Within HSE, Sr3Co(CN)3 in P6_3/m, #176 is found to have a theoretical band gap of 1.69 eV. HfZrO4 in P2_1, #4 was studied in DD-r2SCANH with spin-orbit coupling, where its theoretical band gap equals 6.45 eV. Within r²SCAN, Gd2NiAs2 in P6_3/mmc, #194 is found to have a theoretical band gap of 0.00 eV. CaY2ZrO6 in P2_1, #4 was studied in HSE, where its theoretical band gap equals 6.31 eV. Within r²SCAN, Ru8B7P in P-6m2, #187 is found to have a theoretical band gap of 0.00 eV. Within r²SCAN, Mn4Co8Sb3As in Pm-3m, #221 is found to have a theoretical band gap of 0.00 eV. Within HSE, RbTaTe3 in C222_1, #20 is found to have a theoretical band gap of 0.00 eV. MgTa2O4 in Pmma, #51 (without spin polarization) was studied in r²SCAN, where its theoretical band gap equals 1.68 eV. Within r²SCAN, NiTiS3 in R-3 is found to have a theoretical band gap of 0.36 eV. LaSeBr in P21/c was studied in DD-r2SCANH with spin-orbit coupling, where its theoretical band gap equals 3.79 eV. Within HSE, OsBe3 in I4/mmm, #139 is found to have a theoretical band gap of 0.53 eV. NaBe2(BO3)F2 in R32, #155 was studied in HSE, where its theoretical band gap equals 7.51 eV. Within HSEsol, BaCaI4 in P2_12_12_1, #19 is found to have a theoretical band gap of 4.62 eV. MgMn2O4 in Pm, #6 was studied in r2SCAN+U, where its theoretical band gap equals 0.00 eV. NaAg3Te2 in P-3m1, #164 was studied in HSEsol, where its theoretical band gap equals 1.73 eV. Within an optimally tuned hybrid with spin-orbit coupling, α-Ga2O3 in R-3c is found to have a theoretical band gap of 5.36 eV. As measured, it has a band gap of 5.1 eV (α, corundum). Li8AlAs in R-3m, #166 was studied in GGA-PBE, where its theoretical band gap equals 0.00 eV. Within DD-RSH-CAM with spin-orbit coupling, wurtzite AlAs in P6_3mc, #186 is found to have a theoretical band gap of 2.43 eV. As measured, AlAs (F-43m) has a band gap of 2.13 eV (indirect). Within r2SCAN+U, MnFeI2F2 in I4_122, #98 is found to have a theoretical band gap of 3.13 eV. LiCrGeO4 in Imma was studied in r²SCAN, where its theoretical band gap equals 2.46 eV. Tl2SnTe2 in P1 was studied in HSE, where its theoretical band gap equals 0.74 eV. cubic perovskite PbZrO3 was studied in HSE, where its theoretical band gap equals 3.48 eV. Within r2SCAN+U, Li5Ni8Al5O18 in Pm, #6 is found to have a theoretical band gap of 2.17 eV. RbICl2 in R-3m was studied in HSE, where its theoretical band gap equals 3.19 eV.